Computed values

Q: What does GGA-PBE give for LiCr2VO6 (R3, no. 146)?
A: The maximum local moment m_max is 2.13 μB, the μ_0M_s is 0.00 T and the energy gain of the FM state over the most stable alternative spin configuration is -10 meV per magnetic atom.

Q: What does r²SCAN give for NiV2O6 (P-3)?
A: The ρ is 4.77 g/cm³, the E_hull (compound itself excluded from the hull) is 23 meV atom⁻¹ and the cohesive energy Ec is 5.66 eV/atom.

When CuI (F-43m) is measured, the density is 5.62 g/cm³ (cubic).
Task: estimate the vdW-DF-cx result for γ-CuI (F-43m).
Answer: ρ 5.91 g/cm³ and E_hull (compound itself excluded from the hull) 33 meV atom⁻¹

Q: What does G0W0@r2SCAN give for IrPS (P213, no. 198) (start: r²SCAN)?
A: The min. Eg^dir (G0W0, r2SCAN start) is 3.16 eV and the G₀W₀/r²SCAN gap difference Eg(direct) − Eg(fundamental) is 0.68 eV.

Task: estimate the GGA-PBE result for U4ZrC3 (R-3m, no. 166).
Answer: ΔHf -0.34 eV/atom

Q: What does r2SCAN+rVV10 give for Na5LaSe4 (I222, no. 23)?
A: The magnetic moment is 0.00 μB/atom.

Q: What does r²SCAN give for KNp2Se6 (Immm, no. 71)?
A: The ρ is 6.35 g/cm³, the E_hull (compound itself excluded from the hull) is -37 meV atom⁻¹, the cohesive energy Ec is 4.19 eV/atom and the total density of states (TDOS) at EF is 0.39 per eV per atom.

Task: estimate the r²SCAN result for antiperovskite Fe3SnN.
Answer: maximum local moment m_max 2.14 μB, μ_0M_s 1.27 T, magnitude of the spin polarisation P at the Fermi energy 36 % and energy gain of the FM state over the most stable alternative spin configuration 11 meV per magnetic atom

Q: What does r²SCAN give for Ru2B3 (P63/mmc, no. 194)?
A: The magnetic moment is 0.00 μB/atom.

Task: estimate the GGA-PBEsol result for U2PtC2 (I4/mmm).
Answer: ΔHf -0.27 eV/atom

Task: estimate the r²SCAN result for TlGa(SeO4)2 (P321, no. 150).
Answer: calculated lowest direct bandgap 3.83 eV

As measured, ScVO4 (I41/amd) has a density of 3600 kg/m³, or 3.6 g/cm³.
Task: estimate the GGA-PBE result for zircon-type scandium vanadate (I41/amd, no. 141).
Answer: ρ 3.69 g/cm³, E_hull (compound itself excluded from the hull) -66 meV atom⁻¹ and cohesive energy Ec 6.55 eV/atom